Calculated properties

Rh5BaAs3 [Cmcm], (010)-oriented surface by DFT-r2SCAN => surface energy 1.3 J/m²
Nb3S4 [P63/m], (21-30)-oriented surface by DFT-r2SCAN => surface energy 0.9 J/m²
α-lithium magnesium nitride [F-43m], (111)-oriented surface by DFT-r2SCAN (remark: may be polar) => surface energy 1.2 J/m²
tetraarsenic trisulfide [Pnma], (100)-oriented surface by r²SCAN+rVV10 => surface energy 0.2 J/m²
ScCuSe2 [C2/m], (001)-oriented surface by r²SCAN+rVV10 => surface energy 0.4 J/m²
PdNbTi2 [P4/mmm], (001)-oriented surface by DFT-r2SCAN => surface energy 1.9 J/m²
Al3ScN4 [Cm], (31-3)-oriented surface by DFT-r2SCAN => surface energy 1.9 J/m²
TaZr3Si2 [Fmm2], (010)-oriented surface by DFT-r2SCAN => surface energy 2.5 J/m²
CrTiAs [P-62m], (11-22)-oriented surface by DFT-r2SCAN => surface energy 1.6 J/m²
Li4P2O8·4H2O [P21/c], (100)-oriented surface by r²SCAN+rVV10 => surface energy 0.4 J/m²
Ag2GaBS4 [I-4], (121) surface by DFT-r2SCAN => surface energy 0.5 J/m²
KSn3As3 [Pnma], (001) surface by r²SCAN+rVV10 => surface energy 0.3 J/m²
Ti3SrO7 [P21/m], (101)-oriented surface by DFT-r2SCAN => surface energy 0.7 J/m²
Mo2W2V7 [C2/m], (110)-oriented surface by DFT-r2SCAN => surface energy 3.0 J/m²
YBiTe3 [R3m], (01-18) surface by r²SCAN+rVV10 => surface energy 0.5 J/m²
Rh8Ti [I4/mmm], (110)-oriented surface by DFT-r2SCAN => surface energy 2.4 J/m²
HfY3N4 [C2/m], (31-1)-oriented surface by DFT-r2SCAN => surface energy 1.2 J/m²
Nb5N6 [P63/mcm], (10-12)-oriented surface by DFT-r2SCAN => surface energy 2.0 J/m²
Ba2Cs2O3 [P21/c], (011)-oriented surface by DFT-r2SCAN (remark: perhaps lowered by a distortion) => surface energy 0.3 J/m²
MnBiCa2O6 [Cmc21], (130)-oriented surface by DFT-r2SCAN => surface energy 0.6 J/m²
SnCuZr [Pnma], (112)-oriented surface by DFT-r2SCAN => surface energy 1.5 J/m²
BiRaO2Cl [Cmcm], (010)-oriented surface by r²SCAN+rVV10 (remark: may be polar) => surface energy 1.2 J/m²
C6O3N6 [P21], (110)-oriented surface by r²SCAN+D4 => surface energy 0.1 J/m²
sodium hexafluorophosphate [Fm-3m], (320)-oriented surface by DFT-r2SCAN => surface energy 0.2 J/m²